DFT results

Formula, Space group, System, Theory, Remark, Result
cubic GaP, -, "complex of oxygen incorporated on the phosphorus sublattice and silicon incorporated on the gallium sublattice, in its lowest form at each charge", HSE06, the pair may not be bound; not checked against measurements, "relaxation volume (charge +2, Fermi level at the valence band top) -2.4 Å³; relaxation volume (charge +2, Fermi level at the conduction band bottom) -8.7 Å³; slope of the formation energy with tensile biaxial strain in the (001) plane (charge +2, Fermi level at the valence band top, minimum over orientations) -16 meV/%; slope of the formation energy with tensile biaxial strain in the (001) plane (charge +2, Fermi level at the valence band top, maximum over orientations) 77 meV/%; slope of the formation energy with tensile strain under uniaxial stress along [110] (charge +2, Fermi level at the valence band top, minimum over orientations) -20 meV/%; slope of the formation energy with tensile strain under uniaxial stress along [110] (charge +2, Fermi level at the valence band top, maximum over orientations) 86 meV/%"
"SiH3(NiPr2) adsorbed on dehydrated a-SiO2 with strained, exposed Si sites and a free OH density of 1.4 nm⁻²", -, "coverage 0.69 per nm², reacted: split into SiC6H16N (on O) and H (on Si), 1 Si-H bond opened", ωB97M-V//r²SCAN+rVV10, "the same calculation in r2SCAN+rVV10 missed its lab check; one small patch, and a learned potential made the glass; the surface is metastable, as it has a lower form; other products may be lower", reactive adsorption energy from the gas (negative if exothermic) -3.39 eV
free-standing (100) slab of cubic (Fm-3m) HfO2 with 2 cation layers, -, "bare, held to its symmetry", HSE06 on r²SCAN+rVV10 geometries, not checked against measurements; keeps its phase only while its symmetry is held; the k-mesh can miss a band edge, ionisation energy (mean of both faces) 8.09 eV; electron affinity (mean of both faces) 5.92 eV; theoretical band gap (counting any surface states) 2.17 eV
reaction Hf(CH3NCH2)(N(CH3)2)* → Hf(N(CH3)2)* + CH3NCH2* on Hf/N-terminated HfN(100), -, -, rev-vdW-DF2, this method missed its lab check; the program warned about an electronic state; the saddle has no imaginary mode on a rigid slab, activation barrier from the adsorbed reactant 1.74 eV
A-type La2O3, -, "oxygen divacancy, charge +1, spin 1/2, on the O site with 6 La at a mean 2.73 Å and the O site with 4 La at a mean 2.39 Å, about Cs symmetry, nucleus: O with 6 La at 2.55 to 2.80 Å, 6.18 Å from the atom with the most spin, mean of 2 alike", HSE06, -, principal ¹⁷O hyperfine value (smallest in size) -4.07 MHz; principal ¹⁷O hyperfine value (middle in size) -4.14 MHz; principal ¹⁷O hyperfine value (largest in size) -6.22 MHz; core-polarization part of the isotropic ¹⁷O hyperfine coupling 0.44 MHz
In-Ga-O in the amorphous phase (In:Ga at. ratio 1:5), -, "O atom (of a hydroxyl; neighbours Ga at 1.85 Å (which has 4 O), Ga at 1.97 Å (5 O); H at 1.019 Å; 1.02 Å from the defect) at interstitial H (charge -1; as a hydroxyl; nearest metals Ga at 2.5 Å, Ga at 2.5 Å, Ga at 2.7 Å, Ga at 3.0 Å and Ga at 3.1 Å)", r²SCAN, "such values missed their lab check; a learned potential made the glass; metals trap two of the electrons, and in HSE06 such forms are almost never as stable as charge +1; includes a lasting rearrangement of the glass", quadrupole coupling C_Q of ¹⁷O 6.61 MHz; field-gradient asymmetry η 0.42
amorphous In-Ga-Zn oxide (In:Ga:Zn = 10:1:1), -, "O atom (bonded to 3 In at 2.12 to 2.20 Å), defect-free, quenched sample 1", r²SCAN with semicore states, such values missed their lab check; a learned potential made the glass, quadrupole coupling C_Q of ¹⁷O -4.48 MHz
Mo(CH2CHCH2)(CO)2* dissociation into Mo(CH2CHCH2)(CO)* and CO* on Mo(110), -, -, RPBE//rev-vdW-DF2, this method puts whole depositions too far uphill, reaction energy (each species adsorbed separately) -0.15 eV
gaseous Al(CH2CHCH2)I2, -, 10 Pa in 100 Pa of N2, unimolecular rate theory on ωB97M(2)//PBE0-D3(BJ), the same calculation in ωB97M-V missed its lab check on main-group rates, log10 of the total one-step unimolecular decomposition rate in s⁻¹ (100 °C) -14.1; log10 of the total one-step unimolecular decomposition rate in s⁻¹ (200 °C) -8.4; log10 of the total one-step unimolecular decomposition rate in s⁻¹ (300 °C) -4.6; log10 of the total one-step unimolecular decomposition rate in s⁻¹ (400 °C) -1.8; temperature at which the total one-step unimolecular decomposition rate reaches 0.01 s⁻¹ 390 °C
the aqueous cleavage of the Si-Br bond of SiH3-Br by HF2⁻, -, "3 further explicit waters, etchant at 1 mol/L, associative path", ωB97M-V/C-PCM//B3LYP-D4, this method missed its lab check, "Gibbs energy of the reactant complex relative to the separated reactants (25 °C) 31.7 kJ/mol; Gibbs energy of the intermediate relative to the separated reactants (adduct, 25 °C) -39.9 kJ/mol; Gibbs energy of the product complex relative to the separated reactants (25 °C) -60.8 kJ/mol"
polar o-phase of ZrO2 (space group Pca2_1) doped with Ta at 12.5% of cation sites and charge-balanced by vacancies on 3.12% of cation sites, -, "stress-free, one quasi-random Zr27Ta4O64 cell, single domain, axis 1 the long one and 3 along the polarization as counted from fluorite", LDA, not checked against measurements, "piezoelectric constant d33 -4.9 pm/V; piezoelectric constant d31 -0.9 pm/V; piezoelectric constant d32 -2.7 pm/V; piezoelectric constant d15 -1.9 pm/V; piezoelectric constant d24 11.5 pm/V; piezoelectric constant d33,f of a clamped film (along c) -6.18 pm/V"
InAs, F-43m, "twin lamella three spacings thick on (111), both faces together", PBEsol on r²SCAN geometries, not checked against measurements, fault energy 31.1 mJ/m²
an isolated pair of neutral Ru and In atoms, -, "lowest electronic state found, spin-unrestricted", scalar-relativistic r²SCAN, -, expectation value of S² (0.35 Å apart) 3.78; expectation value of S² (0.4 Å apart) 3.86; expectation value of S² (0.45 Å apart) 8.78; expectation value of S² (0.5 Å apart) 8.78; expectation value of S² (0.6 Å apart) 0.75; expectation value of S² (0.7 Å apart) 0.75
C-type Y2O3, -, argon interstitial, r²SCAN, -, Bader charge of the Ar atom (defect charge 0) -0.05 e
Ru, P63/mmc, "Cu migration by the vacancy mechanism, on Ru's site, paired with a vacancy of Ru", optB86b-vdW on r²SCAN geometries, the same calculation in r2SCAN missed its lab check on differences between solutes, activation energy of diffusion with equilibrium vacancies 4.76 eV; activation energy of diffusion at a fixed vacancy concentration 1.82 eV
clean (110) surface of tungsten, -, "MoOF4 adsorbed on a full inhibitor layer of butanethiol (bound by BuSH → C4H9* + S* + ½ H2; 2.7 per nm²), 1.48 nm² cell, gas at 10 Pa", transition-state theory on rev-vdW-DF2//r²SCAN+rVV10, "not checked against measurements; the inhibitors move aside, over an unknown barrier; with estimated vibrations", "log10 of the equilibrium fractional coverage by the intact molecule, ignoring reactions (400 °C) 0.0"
first transition state in the aqueous cleavage of the Si-O bond of Si(OSiH3)(OH)2-OSiH3 (a cluster model of SiO2) by water (helped by NH4⁺), -, "3 further explicit waters, etchant at 1 mol/L, associative path; at this point: Si-O forms", B3LYP-D4/C-PCM, -, Si-O distance (bond to the leaving group) 1.688 Å; magnitude of the imaginary frequency 115 cm-1; Si-O distance (forming bond) 2.288 Å; angle between the forming bond and the bond to the leaving group 179 degrees
"SiCl on Ni-terminated delta-Ni2Si(100), cell setting b < a < c", -, 1.05 nm² cell, rev-vdW-DF2, not checked against measurements; at best metastable in rev-vdW-DF2, "mean formation energy per adsorbate (11.5 per nm², against SiH4(g), HCl(g) and H2(g)) -1.27 eV"
low-density amorphous InGaZnO4 (5.53 g/cm³), -, "O atom (bonded to 1 In, 1 Ga and 1 Zn; to 2 In, 1 Ga and 1 Zn without the defect; 2.86 Å from the defect) at interstitial H (charge -1; as a hydroxyl; nearest metals Ga at 2.4 Å, Zn at 2.5 Å, In at 3.1 Å, Ga at 3.4 Å and Zn at 3.6 Å)", HSE06 on r²SCAN geometries, "such values missed their lab check; a learned potential made the glass; metals trap two of the electrons, and in HSE06 such forms are almost never as stable as charge +1; includes a lasting rearrangement of the glass", quadrupole coupling C_Q of ¹⁷O 4.95 MHz
gas-phase dissociation MoO2Cl2(SMe2) → MoO2Cl2 + Me2S, -, -, PBE0-D3(BJ)//ωB97X-D3(BJ), not checked against measurements, bond dissociation energy at 0 K 0.62 eV
ZrCl4 adsorbed on H-terminated Si(100)-(2×1) with one H per dimer atom, -, "coverage 0.85 per nm², intact", rev-vdW-DF2//r²SCAN+rVV10, not checked against measurements, adsorption energy (negative if bound) -0.44 eV
"In-Ga-Zn oxide (amorphous, 4:2:3 metal atomic ratio)", -, "O atom (bonded to 3 In and 1 Zn at 2.08 to 2.21 Å), defect-free, quenched sample 4", HSE06 on r²SCAN geometries, such values missed their lab check; a learned potential made the glass, quadrupole coupling C_Q of ¹⁷O 2.02 MHz
wurtzite Al0.67Sc0.33N with B on 4.17% of the cation sites, -, "stress-free, one quasi-random Al30Sc16B2N48 cell", LDA, the same calculation in r2SCAN+rVV10 missed its lab check, optical permittivity perpendicular to c 5.46; optical permittivity along c 5.78
amorphous Al2O3 with 7.2 OH/nm², -, "inhibitor layer of bis(dimethylamino)dimethylsilane (bound by SiMe2(NMe2)2 + H* → SiC4H12N* + C2H7N), 1.11 nm² cell", ωB97M-V//r²SCAN+rVV10, r2SCAN+rVV10 missed its lab check on layers' densities and losses; one patch of a glass that a learned potential made; the full layer is bonded otherwise than a lone molecule; the slab has a lower form, reaction energy per added molecule (from 0.9 to 1.8 per nm²) -1.35 eV; reaction energy per added molecule (from 1.8 to 2.7 per nm²) -0.62 eV